DFT results

Within r²SCAN+U+rVV10 shifted to the HSE06 gap, V₃Si₂O₅(OH)₄ (space group P31m, No. 157) is found to have a refractive index at long wavelengths of 1.72, an electronic permittivity of 2.97, a refractive index at 589 nm of 1.76, a birefringence at long wavelengths of 0.032, a birefringence at 589 nm of 0.039 and an onset of direct absorption at 1 per μm of 3.51 eV. RaZrO₃ (space group Pm3̄m, No. 221) was studied in r²SCAN shifted to the HSE06 gap, where its refractive index at long wavelengths equals 2.06, its electronic permittivity equals 4.23, its refractive index at 589 nm equals 2.10, its Abbe number equals 37, its onset of direct absorption at 1 per μm equals 4.87 eV and its computed onset above band gap equals 0.18 eV. Within r²SCAN+U+rVV10 shifted to the HSE06 gap, CaMnCl₆ (space group C2, No. 5) is found to have a refractive index at long wavelengths of 2.01, an electronic permittivity of 4.04, a refractive index at 589 nm of 2.25, a birefringence at long wavelengths of 0.020, a birefringence at 589 nm of 0.031 and an onset of direct absorption at 1 per μm of 2.31 eV. CaMgSe₂ (space group R3m, No. 160) was studied in r²SCAN shifted to the HSE06 gap, where its refractive index at long wavelengths equals 2.37, its electronic permittivity equals 5.62, its refractive index at 589 nm equals 2.51, its birefringence at long wavelengths equals 0.065, its birefringence at 589 nm equals 0.083 and its Abbe number equals 13.